First-principles data

With r2SCAN + dilute-defect thermodynamics, we obtain for AlHf [Cmcm, no. 63] (0.2 atomic percent excess hafnium) (remark: this method missed its lab check on diffusion in compounds; a lower path may exist) an effective activation energy for diffusion via Al vacancies along the b axis at 300 °C (formation + migration) of 7.06 eV, an effective activation energy for diffusion via Hf vacancies along the b axis at 300 °C (formation + migration) of 5.95 eV, an Arrhenius activation energy of Db for the Al antisite-vacancy pair at 300 °C, including defect formation and migration of 8.29 eV, an Arrhenius activation energy of Db for the Hf antisite-vacancy pair at 300 °C, including defect formation and migration of 3.80 eV, an effective Ea of diffusion by the divacancy mechanism at 300 °C, b direction, sum of formation and migration energies of 7.03 eV and an effective Arrhenius activation energy at 300 °C for interstitial diffusion of Hf along [010], defect formation included of 5.30 eV.